C₁₆H₁₂AgClN₂O₄S (space group P-1)
functional: r²SCAN+rVV10
number of electrons in occupied 3p states per Cl atom: 1.4
barycentre of the filled part of the Cl 3p band referenced to the valence band edge Ev: -7.87 eV

NpCoGe (space group P-1)
functional: r²SCAN
number of electrons in occupied 4s states per Ge atom: 1.3
mean energy of the filled germanium 4s states measured from the Fermi level: -8.96 eV
number of electrons in occupied 4p states per Ge atom: 2.9
mean energy of the filled germanium 4p states measured from the Fermi level: -2.90 eV

Cr1 Mn2 Na2 O6 (space group C2)
functional: r²SCAN+U
number of electrons in occupied 3d states per Mn atom: 4.9
barycentre of the filled part of the Mn 3d band referenced to the valence band edge Ev: -4.34 eV
number of electrons in occupied 3d states per Cr atom: 4.1
barycentre of the filled part of the Cr 3d band referenced to the valence band edge Ev: -2.50 eV
number of electrons in occupied 2p states per O atom: 5.1
barycentre of the filled part of the O 2p band referenced to the valence band edge Ev: -3.73 eV

Ga1 La1 Pt1 Si1 (space group Cmcm)
functional: r²SCAN
number of electrons in occupied 4s states per Ga atom: 1.1
mean energy of the filled gallium 4s states measured from the Fermi level: -6.46 eV
number of electrons in occupied 4p states per Ga atom: 2.2
mean energy of the filled gallium 4p states measured from the Fermi level: -2.21 eV
number of electrons in occupied 3p states per Si atom: 2.7
mean energy of the filled silicon 3p states measured from the Fermi level: -3.89 eV

Fe1 Ni1 O12 Ta4 (space group Cmmm)
functional: r²SCAN+U
number of electrons in occupied 3d states per Ni atom: 8.2
barycentre of the filled part of the Ni 3d band referenced to the valence band edge Ev: -3.81 eV
number of electrons in occupied 3d states per Fe atom: 6.1
barycentre of the filled part of the Fe 3d band referenced to the valence band edge Ev: -3.31 eV
number of electrons in occupied 5d states per Ta atom: 2.3
barycentre of the filled part of the Ta 5d band referenced to the valence band edge Ev: -5.44 eV

Ti6AsN4 (space group Cmcm)
functional: r²SCAN
number of electrons in occupied 2p states per N atom: 4.2
mean energy of the filled nitrogen 2p states measured from the Fermi level: -5.53 eV

CaMgHgF6 (space group P42nm)
functional: r²SCAN
number of electrons in occupied 5d states per Hg atom: 9.9
barycentre of the filled part of the Hg 5d band referenced to the valence band edge Ev: -3.50 eV
number of electrons in occupied 2p states per F atom: 5.8
barycentre of the filled part of the F 2p band referenced to the valence band edge Ev: -2.13 eV

Ba1 Co1 O5 Sb1 (space group C2/c)
functional: r²SCAN+U
number of electrons in occupied 5p states per Ba atom: 5.9
barycentre of the filled part of the Ba 5p band referenced to the valence band edge Ev: -10.06 eV
number of electrons in occupied 3d states per Co atom: 6.8
barycentre of the filled part of the Co 3d band referenced to the valence band edge Ev: -4.29 eV
number of electrons in occupied 5s states per Sb atom: 0.7
barycentre of the filled part of the Sb 5s band referenced to the valence band edge Ev: -8.24 eV

Cu3Fe(PO4)4 (space group Pm)
functional: r²SCAN+U
number of electrons in occupied 2p states per O atom: 5.0
mean energy of the filled oxygen 2p states measured from the Fermi level: -3.15 eV

C14 Laves phase TiFe₂ (space group P6₃/mmc)
functional: r²SCAN
number of electrons in occupied 3d states per Ti atom: 2.9
mean energy of the filled titanium 3d states measured from the Fermi level: -2.07 eV
number of electrons in occupied 3d states per Fe atom: 6.8
mean energy of the filled iron 3d states measured from the Fermi level: -2.70 eV

Gd1 K4 Np3 O12 (space group C2/m)
functional: r²SCAN+U
number of electrons in occupied 3p states per K atom: 6.0
barycentre of the filled part of the K 3p band referenced to the valence band edge Ev: -12.79 eV
number of electrons in occupied 5d states per Gd atom: 1.1
barycentre of the filled part of the Gd 5d band referenced to the valence band edge Ev: -3.50 eV
number of electrons in occupied 4f states per Gd atom: 7.1
barycentre of the filled part of the Gd 4f band referenced to the valence band edge Ev: -3.31 eV

NiTeO2 (space group P1)
functional: r²SCAN+U
number of electrons in occupied 3d states per Ni atom: 8.3
barycentre of the filled part of the Ni 3d band referenced to the valence band edge Ev: -3.67 eV
number of electrons in occupied 5s states per Te atom: 1.6
barycentre of the filled part of the Te 5s band referenced to the valence band edge Ev: -9.97 eV
number of electrons in occupied 5p states per Te atom: 2.9
barycentre of the filled part of the Te 5p band referenced to the valence band edge Ev: -3.02 eV